C on O's site next to Sc on Zr's site in monoclinic ZrO2 (P21/c) (charge 0, spin 1/2, on the O site with 3 Zr at a mean 2.09 Å, about C1 symmetry, nucleus: Sc with 6 O at 2.07 to 2.26 Å and 1 C at 2.30 Å, part of the defect, 2.3 Å from the atom with the most spin) was studied in hybrid DFT (HSE06) (remark: not checked against measurements; this charge is never the stable one), where its CQ(⁴⁵Sc) equals 16.3 MHz and its η equals 0.85. Within r²SCAN on HSE06 geometries, a scandium–vacancy defect pair (Sc_Ga–V_Ga) in wurtzite gallium nitride (charge -2, spin 1/2, about C1 symmetry, nucleus: Sc with 4 N at 1.94 to 2.17 Å, part of the defect, 4.59 Å from the atom with the most spin) (remark: not checked against measurements; the sign means little, as η is near 1) is found to have a CQ(⁴⁵Sc) of 25.3 MHz. Sc on Hf's site next to Si on Hf's site in HfO2 (Pca21) (charge -2, spin 1/2, about C1 symmetry, nucleus: Sc with 7 O at 2.13 to 2.35 Å, part of the defect, 3.25 Å from the atom with the most spin) was studied in r²SCAN on HSE06 geometries (remark: not checked against measurements; the electron may be partly the host's own), where its CQ(⁴⁵Sc) equals -9.94 MHz. Scandium substituting for lanthanum (Sc_La) in hexagonal lanthanum oxide (charge -1, spin 1/2, about Cs symmetry, nucleus: Sc with 4 O at 2.00 to 2.02 Å, part of the defect, 3.52 Å from the atom with the most spin) was studied in r²SCAN on HSE06 geometries (remark: not checked against measurements; the cell is far too small for this state), where its CQ(⁴⁵Sc) equals -33.0 MHz.